Computed values

rev-vdW-DF2 predicts that CH<sub>3</sub>NH(ads) → CH<sub>2</sub>NH(ads) + H(ads) on IrAl(110) with mixed Al/Ir termination (remark: this method missed its lab check) has an activation barrier from the adsorbed reactant of 0.63 eV.
r²SCAN predicts that the boron-hydrogen pair (B<sub>Ge</sub>–H<sub>i</sub>) in Ge (germanium) (at the measured lattice, charge 0, C3v symmetry, local vibrational mode: the 2nd highest of 4, 2-fold degenerate) has an isotope shift of the harmonic wavenumber (D in place of the defect's H) of -5.7 cm-1, a harmonic H/D wavenumber ratio (D in place of the defect's H) of 1.010 and an isotope shift of the harmonic wavenumber (¹⁰B in place of ¹¹B at the defect's B) of 24.5 cm-1.
LAK on r2SCAN geometries gives F-43m GaAs with [Se_As] = 1.4×10²¹ cm⁻³ (6.25% of As sites) (periodic array of neutral dopants, at the undoped r2SCAN lattice, no spin-orbit coupling) (remark: not checked against measurements) a band velocity relative to the undoped band's (corrected for the array's band folding, at the Fermi surface) of 0.97, a spectral weight kept by the unfolded band (at the Fermi surface) of 91 %, a share of the band on Se (at the Fermi surface) of 5.2 % and a share of the band on the replaced atom before doping (at the Fermi surface) of 2.4 %.
PBEsol ΔSCF on r2SCAN+rVV10 geometries predicts that a C atom (bonded to H, 2 C and Ru, and to Ru of the surface; one of 2 alike) of intact adsorbed Ru(EtCp)2 on adsorbate-free Ru(0001) (coverage 0.99 per nm²) (remark: not checked against measurements; at best metastable, as a reacted form is lower) has a core-level C 1s binding-energy shift (relative to C bonded to H, 2 C and Ru in gaseous Ru(EtCp)2, 1.43, 1.43 and 2.18 Å from its heavy neighbours, after adding the adsorbate-free surface's work function) of 0.23 eV.
RPBE//r2SCAN+rVV10 gives the etch step (*Si)SiHF2 → *SiF + SiHF(g) (SiHF leaving) on Si(111) whose top-layer Si atoms each carry one H (1.15 nm² cell) (remark: r2SCAN+rVV10 missed its lab check on desorption) a reaction energy (to the separated products) of 2.25 eV.
r2SCAN+rVV10 gives one Ag atom on free-standing pristine monolayer h-BN, at 4% biaxial tension (where it lands, in a periodic sheet of 72 atoms) a highest filled level relative to the vacuum (on the atom's side) of -4.51 eV and a lowest empty level relative to the vacuum (on the atom's side) of -3.26 eV.
r2SCAN on r2SCAN+rVV10 geometries gives an O atom (in Cl3H2HfO3Zr; bonded to H and Hf; accepting an H bond from O) of the adsorbed product of the step Hf-O-H* + ZrCl4 → Hf-O-ZrCl3* + HCl (earlier: HfCl4 binds at O-H and loses Cl as HCl, then H2O replaces the grafted group's Cl with OH, releasing HCl (three times)) on OH-terminated α-cristobalite SiO<sub>2</sub>(101) bearing 4.9 single Si–OH groups per square nanometer (coverage 0.61 per nm²) (remark: the product may have lower forms) a Bader charge of O (ground state) of -1.31 e, a Bader charge of O (with the core hole, counting its charge) of -0.77 e and an adsorbate's gain of Bader electrons with the core hole (which overstates the charge transfer) of 0.15.
r2SCAN+rVV10 gives the reaction O-H* + Hf(NMe2)4 → O-Hf(NMe2)3* + HNMe2 (Hf(NMe2)4 = tetrakis(dimethylamido)hafnium) at a full inhibitor layer of 3-hexyne (bound by hexyne + H* → C6H11*; 2.5 per nm²), less one molecule per cell, on amorphous HfO<sub>2</sub> with 6.7 OH/nm² (1.19 nm² cell) (remark: not checked against measurements; one patch of a glass that a learned potential made) a transition-state energy (relative to the separated reactants) of -0.79 eV, an activation barrier (from the adsorbed state) of 0.23 eV, a shift of the transition-state energy by the inhibitor (inhibited less uninhibited surface, each at its best site) of 1.26 eV, a reaction energy (from the separated reactants to the adsorbed products) of -1.82 eV and a reaction energy (from the separated reactants to the separated products) of -1.42 eV.
r²SCAN gives a substitutional potassium impurity at the gallium site (K<sub>Ga</sub>) in GaAs (gallium monoarsenide) a distance from the K atom to its nearest neighbour, As (charge 0) of 2.84 Å, a displacement of the K atom from the lattice site (charge 0) of 1.35 Å, a distance from the K atom to its nearest neighbour, As (charge -1) of 2.78 Å, a displacement of the K atom from the lattice site (charge -1) of 1.21 Å, a distance from the K atom to its nearest neighbour, As (charge -2) of 2.81 Å and a displacement of the K atom from the lattice site (charge -2) of 1.09 Å.
RPBE on r2SCAN geometries gives substitutional ruthenium (Ru<sub>Ir</sub>) in Ir (iridium) [Fm-3m] (remark: not checked against measurements) a solution energy (against bulk Ru) of -0.17 eV.
r2SCAN with HSE06 band edges predicts that an interstitial manganese atom (Mn<sub>i</sub>) in corundum (aluminum(III) oxide) (remark: a lower state may be missing; less sure for a partly filled d or f shell; the host's gap may be too narrow) has a transition level above valence band (+2/+1) of 4.80 eV and a transition level below conduction band (+2/+1) of 3.30 eV.
r2SCAN+rVV10 predicts that the reaction Ru(chd)(CO)2* + H2 → RuH(CO)2(chd·H)* (and then RuC8H10O2 leaves to the gas) on amorphous Si3N4 with 4.3 NH2 and 4.3 NH per nm², carrying the product of Ru(chd)(CO)3 → Ru(chd)(CO)2* + CO (1.16 nm² cell) (remark: its edge-sharing tetrahedra may be unusually reactive; one patch of a glass that a learned potential made; the slab has a lower form) has a length of the new H-C bond in the product of 1.17 Å and a length of the new Ru-H bond in the product of 1.62 Å.
HISS predicts that interstitial H near the interface of Al2O3 on As-terminated In0.5Ga0.5As(001) (9.2 Å into the In0.5Ga0.5As from interface 1, the upper As-terminated (001) face of In0.5Ga0.5As against Al2O3, bonded to 1 As + 1 In at charge +1, bonded to 1 Ga at charge -1, Fermi level at the VBM of In0.5Ga0.5As, against H2 molecules) (remark: one site in one model; not checked against measurements) has a formation energy (charge +1) of 0.53 eV and a formation energy (charge 0) of 1.83 eV.
r2SCAN+rVV10 predicts that the reaction Si-Si + NH3 → Si-NH2 + H-Si of one molecule with one Si-Si bond in amorphous H<sub>12</sub>Si<sub>108</sub> (a-Si:H, 10 at.% H) (at one 2.48 Å bond picked for a low transition state, with the attacked Si bonded to 1 H and 3 Si, and the leaving Si to 4 Si at angles of 101°, 118° and 126° to the bond) (remark: a learned potential made the glass; some cells of the glass have a lower form) has a zero-point correction to the reaction energy (from the free gas and the empty glass) of -0.03 eV.
r²SCAN gives an O atom (bonded to 1 In and 2 Ga at 1.81 to 2.32 Å) in non-crystalline In-Ga oxide of metal composition In:Ga = 1:5 (defect-free, quenched sample 1) (remark: such values missed their lab check; a learned potential made the glass) a quadrupole coupling C_Q of ¹⁷O of 5.20 MHz and a field-gradient asymmetry η of 0.85.
ωB97X-D3(BJ) predicts that the gas-phase ligand exchange Ru(C2H5)Cp(CO)2 + AlH(CH3)2 → RuHCp(CO)2 + Al(C2H5)(CH3)2 has a reaction entropy at 298 K and 1 bar of 14.2 J/(mol K) and a zero-point contribution to the reaction enthalpy of 0.5 kJ/mol.